Task: estimate the DD-PBE0 on HSE06 geometries result for a substitutional gold dopant (AuSi) in Si (elemental silicon) (charge +1, spin 1, about Cs symmetry, nucleus: Si with 3 Si at 2.34 to 2.35 Å and 1 Au at 2.44 Å, 2.44 Å from the atom with the most spin) (remark: the ground state is unsure; the isotropic part lacks core polarization).
Answer: isotropic ²⁹Si hyperfine parameter A_iso -36.6 MHz and A_dip(²⁹Si) (A∥ = A_iso + 2A_dip) -15.2 MHz